First-principles data

PBEsol at r2SCAN's lattice run on wurtzite ZnO [P6_3mc, hexagonal], substitutional Al on the Zn site next to substitutional Sn on the Zn site (AlZn–SnZn), defect charge +1, Cs point symmetry (remark: the structure may be metastable in r2SCAN) finished: mean distance from Al to 4 O neighbours (for the defect's Al) = 1.796 Å
HSE06 at r2SCAN's lattice run on cubic Y2O3 [Ia-3, cubic], substitutional Al on the Y site next to substitutional Al on the Y site (AlY–AlY), q = 0, point group C1 (remark: the structure may be metastable in r2SCAN) finished: mean distance from Al to 4 O neighbours (for the defect's Al with the shorter distance to its nearest O) = 1.852 Å, mean distance from Al to 2 O neighbours (for the defect's Al with the longer distance to its nearest O) = 1.854 Å